Calculated properties

| compound | case | theory | remark | result |
|---|---|---|---|---|
| aqueous cleavage of the Si-H bond of SiH-H on an edge of a ten-atom cage cut from silicon and capped with H, as on a (100) face (a cluster model of silicon) by OH⁻ | 3 further explicit waters, etchant at 1 mol/L, associative path | LC-ωPBE-D3(BJ)/SMD//B3LYP-D4 | this method missed its lab check | ΔG‡ at 25 °C (maximum rise in G from the reactants or any prior minimum) 73.9 kJ/mol; log10 of the Eyring rate constant per bond (s⁻¹) at 25 °C and 1 M etchant -0.1 |
| aqueous-phase scission of the silicon–oxygen bond in Si(OH)3-OSi(OH)3 (a molecular model for SiO2) by the OH⁻ ion | 3 further explicit waters, etchant at 1 mol/L, associative path | PBE0-D3(BJ)/SMD//B3LYP-D4 | this method missed its lab check | ΔG‡ at 25 °C (maximum rise in G from the reactants or any prior minimum) 52.7 kJ/mol; log10 of the Eyring rate constant per bond (s⁻¹) at 25 °C and 1 M etchant 3.6 |
| the aqueous cleavage of the Ti-N bond of Ti(OOH)(OH)2-NHTi(OH)3 (a cluster model of titanium nitride in peroxide) by H2O2 (keeping its O-O bond) | 3 further explicit waters, etchant at 1 mol/L, an alternative to the lowest path found, a path on which the metal first binds the new group | ωB97M-V/SMD//B3LYP-D4 | this method missed its lab check; the metal has fewer neighbors than in many solids, so may react far more easily than its film; the metal may hold too few waters; ωB97M-V's barriers on metals are below measured ones; forms with a further bridge, which can be much lower, were left out | ΔG‡ at 25 °C (maximum rise in G from the reactants or any prior minimum) 55.1 kJ/mol |
| Ga-O bond breaking by H2O2(aq), without O-O scission, in Ga2O3 modeled as a GaF2(H2O)-OGa(OH)2(H2O) cluster | 3 further explicit waters, etchant at 1 mol/L, an alternative to the lowest path found, a path on which the metal first binds the new group | ωB97M-V/SMD//B3LYP-D4 | this method missed its lab check; the metal has fewer neighbors than in many solids, so may react far more easily than its film; the metal may hold too few waters; ωB97M-V's barriers on metals are below measured ones; forms with a further bridge, which can be much lower, were left out | ΔG‡ at 25 °C (maximum rise in G from the reactants or any prior minimum) 49.6 kJ/mol |
| Ge–H bond oxidation in GeH2(GeH3)-H (germanium cluster model) by aqueous peracetic acid (PAA) | 3 further explicit waters, etchant at 1 mol/L, one-step oxidation | LC-ωPBE-D3(BJ)/SMD//B3LYP-D4 | this method missed its lab check; B3LYP-D4 and ωB97M-V disagree, so the saddle may be misplaced; ωB97M-V's barriers for Ge and SiGe are far above those from measured etch rates | ΔG‡ at 25 °C (maximum rise in G from the reactants or any prior minimum) 149.3 kJ/mol; log10 of the Eyring rate constant per bond (s⁻¹) at 25 °C and 1 M etchant -13.4 |
| aqueous-phase scission of the scandium–oxygen bond in Sc(OH)2(H2O)-OSc(OH)2(H2O) (a molecular model for Sc2O3) by the HF2⁻ ion | 3 further explicit waters, etchant at 1 mol/L, a path on which the metal first binds the new group | PBE0-D3(BJ)/SMD//B3LYP-D4 | this method missed its lab check; the metal has fewer neighbors than in many solids, so may react far more easily than its film; the metal may hold too few waters; ωB97M-V's barriers on metals are below measured ones; forms with a further bridge, which can be much lower, were left out | ΔG‡ at 25 °C (maximum rise in G from the reactants or any prior minimum) 46.6 kJ/mol; log10 of the Eyring rate constant per bond (s⁻¹) at 25 °C and 1 M etchant 4.6 |
| aqueous Ga-N scission with Cl⁻ as the etching species (Ga(OH)2(H2O)-NHGa(OH)2(H2O) cluster for GaN) | 3 further explicit waters, etchant at 1 mol/L, an alternative to the lowest path found, direct path with no adduct | ωB97M-V/C-PCM//B3LYP-D4 | this method missed its lab check; the metal has fewer neighbors than in many solids, so may react far more easily than its film; the metal may hold too few waters; ωB97M-V's barriers on metals are below measured ones; forms with a further bridge, which can be much lower, were left out | ΔG‡ at 25 °C (maximum rise in G from the reactants or any prior minimum) 44.9 kJ/mol |
| aqueous cleavage of the B-O bond of [B(OH)F2-OSiH3]⁻ (a cluster model of borosilicate glass) by HF | 3 further explicit waters, etchant at 1 mol/L, dissociative path | LC-ωPBE-D3(BJ)/SMD//B3LYP-D4 | this method missed its lab check; rough, as its top isn't a saddle | ΔG‡ at 25 °C (maximum rise in G from the reactants or any prior minimum) 79.7 kJ/mol; log10 of the Eyring rate constant per bond (s⁻¹) at 25 °C and 1 M etchant -1.2 |
| aqueous-phase rupture of the Si–O linkage in Si(OH)2F-OSiH3, a cluster mimicking SiO2, by a pair of HF molecules | 3 further explicit waters, etchant at 1 mol/L, its parts already together, associative path | DLPNO-CCSD(T)/CBS//B3LYP-D4 plus ωB97M-V/SMD solvation | this method missed its lab check | ΔG‡ at 25 °C (maximum rise in G from the reactants or any prior minimum) 55.7 kJ/mol; log10 of the per-bond transition state theory rate in s⁻¹ at 25 °C with 1 M preformed etchant complex 3.0 |
| Si-Si cleavage by HF2⁻(aq) in SiGe modeled as the Si(GeH3)2(OH)-SiH3 cluster | 3 further explicit waters, etchant at 1 mol/L, an alternative to the lowest path found, associative path | PBE0-D3(BJ)/SMD//B3LYP-D4 | this method missed its lab check | ΔG‡ at 25 °C (maximum rise in G from the reactants or any prior minimum) 84.9 kJ/mol |
| aqueous cleavage of the Si-N bond of Si(NHSiH3)2F-NHSiH3 (a cluster model of silicon nitride) by HO2⁻ (keeping its O-O bond) | 3 further explicit waters, etchant at 1 mol/L, associative path | r2SCAN-D4/SMD//B3LYP-D4 | this method missed its lab check; ωB97M-V's Si-N barriers are far below those from measured etch rates | ΔG‡ at 25 °C (maximum rise in G from the reactants or any prior minimum) 37.4 kJ/mol; log10 of the Eyring rate constant per bond (s⁻¹) at 25 °C and 1 M etchant 6.2 |
| the aqueous cleavage of the Ge-Si bond of GeH2(SiH3)-SiH3 (a cluster model of SiGe) by HF2⁻ with NH4⁺ | 3 further explicit waters, etchant at 1 mol/L, its parts already together, direct path with no adduct | PBE0-D3(BJ)/SMD//B3LYP-D4 | this method missed its lab check; ωB97M-V's barriers for Ge and SiGe are far above those from measured etch rates | ΔG‡ at 25 °C (maximum rise in G from the reactants or any prior minimum) 165.9 kJ/mol; log10 of the per-bond transition state theory rate in s⁻¹ at 25 °C with 1 M preformed etchant complex -16.3 |